BEEF-vdW on rev-vdW-DF2 geometries run on bare hexagonal La2O3(0001), ordered monolayer of the phosphonic acid C12H27O3P (R-PO(OH)2 → RPO3H* + H*, R = dodecyl, H* on a surface anion), 2.99 molecules per nm², 2 per cell (remark: this kind of calculation missed its lab check; such changes were mostly too negative; protons moved, so the layer isn't quite the equation's product; includes a rearrangement of the surface) finished: work function change upon coating (vacuum level shift, no band bending) = -0.48 eV
rev-vdW-DF2 run on the reaction Co(tmeda)* → Co* + tmeda* on Co/Si-terminated CoSi2(110), tmeda: tetramethylethylenediamine (remark: this method puts whole depositions too far uphill) finished: reaction energy relative to isolated adsorbed species, without coadsorbate interactions = -0.55 eV